Pnma SnSe(100) with a F-43m GaSb(110) overlayer; r2SCAN+rVV10; work of interfacial separation 0.299 J m⁻²; minimum atom–atom distance between film and substrate 2.48 Å; interfacial dipole energy 0.835 eV
P4/nmm LaSF(001) with a Fm-3m AgBr(100) overlayer; r2SCAN+rVV10; work of interfacial separation 0.921 J m⁻²; minimum atom–atom distance between film and substrate 2.57 Å; interfacial dipole energy -0.245 eV
P63/mmc Hf(0001) on P63/mmc MnAs(10-11); r2SCAN+rVV10; work of interfacial separation 3.37 J m⁻²; minimum atom–atom distance between film and substrate 2.56 Å; contact potential -0.387 eV
F-43m GaN(110) with a Fm-3m KBr(100) overlayer; r2SCAN+rVV10; work of interfacial separation 0.649 J m⁻²; minimum atom–atom distance between film and substrate 2.69 Å; interfacial dipole energy -1.72 eV
P6_3/mmc Re(0001) with a P6_3/mmc Ru(0001) overlayer; r2SCAN+rVV10; work of interfacial separation 6.54 J m⁻²; minimum atom–atom distance between film and substrate 2.67 Å; contact potential -0.0421 eV
F-43m AlSb(110) with a Fd-3m PrPt2(110) overlayer; r2SCAN+rVV10 (remark: this method failed a lab check: work of separation); work of interfacial separation 2.02 J m⁻²
W(110)/SiO2(0001) (quartz structure); r2SCAN+rVV10 (remark: this method failed a lab check: a work of adhesion's change between two substrates); work of separation (WoS) 0.320 J m⁻²; interfacial work of adhesion (bounded above by 2γ of the metal) 0.319 J m⁻²; equilibrium wetting angle θ_eq 157 deg
Pnma Pd3B(001) with an Im-3m Ta(110) overlayer; r2SCAN+rVV10; work of interfacial separation 4.38 J m⁻²; minimum atom–atom distance between film and substrate 2.27 Å; contact potential -0.0225 eV